1. ZnO2 (zinc dioxide) (Pa-3, no. 205), (110) facet, 8.6 Å film: DFT-PBEsol surface energy σ 1.36 J/m2
2. Ge2NiSr(001) surface (Cmcm, no. 63), 4.2 Å film: DFT (r2SCAN) surface energy σ 0.94 J/m2
3. GaPt5Zn4(101) surface (P4/mmm, no. 123), 11.2 Å film: HISS (remark: doubtful: it includes the strain energy of another functional's geometry) surface energy σ 1.83 J/m2
4. Ba2FeBiO6 (Fm-3m), (110) surface, 8.7 Å film: MACE-MPA-0 (machine-learned potential) (remark: not the ground state) surface energy σ 1.22 J/m2
5. CrCu8(001) surface (I4/mmm, no. 139), 3.6 Å film: DFT (r2SCAN) surface energy σ 1.70 J/m2
6. AsGaIn2P2(010) surface (Cm, no. 8), 10.2 Å film: PBEsol+D3(BJ) (remark: doubtful: it includes the strain energy of another functional's geometry) surface energy σ 0.91 J/m2
7. BK3P2(110) surface (C2/c, no. 15), 6.2 Å film: DFT (r2SCAN) surface energy σ 0.27 J/m2
8. PtRh2Ru(110) surface (P4mm, no. 99), 5.7 Å film: MACE-MPA-0 (machine-learned potential) surface energy σ 2.42 J/m2
9. Sb2SrZn(001) surface (Pnma, no. 62), 11.0 Å film: DFT-PBEsol surface energy σ 0.69 J/m2
10. Bi2MgSn(110) surface (I-42d, no. 122), 14.2 Å film: rev-vdW-DF2 (remark: doubtful: it includes the strain energy of another functional's geometry) surface energy σ 0.44 J/m2
11. CoPdSb2(10-10) surface (P-3m1, no. 164), 6.8 Å film: PET-OMat-S (machine-learned potential) surface energy σ 0.75 J/m2
12. CoPSe (Pbca), (001) surface, 11.1 Å film: r2SCAN+rVV10 (remark: doubtful: it includes the strain energy of another functional's geometry) surface energy σ 0.94 J/m2